compound & symmetry & system & method & remark & result \\
\hline
ZrFeCl₆ & P3̄1c & - & r2SCAN+rVV10 & - & shear modulus 10 GPa; Young's modulus 26 GPa \\
Al₂Ag₃Ba & Cmcm & - & DFT (r2SCAN) & - & atomic volume 22 Å^3/atom \\
ordered W₀.₂₅Mo₀.₇₅SbOF₉ & P1 & - & hybrid DFT (HSE06) & - & calculated band gap Eg 5.5 eV \\
CuNd₂BaO₅ & P4/mbm & - & DFT (r2SCAN) & 4f moments left out; the magnetic order is undecided & magnetic moment per atom 0.1 μB per atom \\
InSc₂Se & P6₃/mmc & - & DFT (r2SCAN) & - & E_form of the lowest-energy stoichiometric antisite pair 2.33 eV \\
Hf₃Ba₄S₁₀ & I4/mmm & - & r2SCAN+rVV10 & - & magnetic moment per atom 0.0 μB per atom \\
Sn₈Ge₇VF₄₈ & Fmmm & - & r2SCAN0 & - & ρ 3.52 g/cc; decomposition energy (negative if stable) 64 meV/atom \\
Hf2(CN2)N2 & P-3m1 & - & r2SCANh & - & E_form -1.3 eV atom⁻¹ \\
Sn₂Pd₁₃ & P1̄ & - & r2SCAN+rVV10 & - & elongation of the Wulff shape 1; Wulff shape flatness 1.008; weighted surface energy of the Wulff shape 1.81 J/m2; formation energy at a particle size of 5 nm -0.083 eV atom⁻¹; sphericity of the equilibrium crystal shape 0.93 \\
Sc6FeSb2 & P-62m & - & DFT-PBEsol & - & ρ 4.98 g/cc; decomposition energy (negative if stable) -9 meV/atom; density of states at the Fermi energy 1.00 per eV per atom \\
tetragonal strontium magnesium tungstate & - & - & hybrid DFT (HSE06) & - & electron Fermi-surface complexity factor calculated with the HSE06 hybrid functional 4.1; smallest principal electron effective mass (HSE06) 0.94 mₑ; effective mass m* of electrons along the axis of largest mass from the HSE06 hybrid functional 1.88 mₑ; minimum same-k energy spacing from the lowest conduction band to the next near the conduction band minimum in HSE06 0.03 eV; assured electron complexity factor (HSE06) 1.6; assured conduction-band density of states effective mass at the HSE06 level 2.64 mₑ \\
NiV₂₃Sc₄Ge₂₄ & C2 & (110) surface plane, NSP calculation & DFT-PBEsol & - & surface energy per unit area 2.0 J/m2 \\